We ran PBEsol on Nb2LiNaO6 (R3, #146) and found that its mixing energy relative to LiNbO3 and NaNbO3 in the R3c structure is 16.66 meV/atom.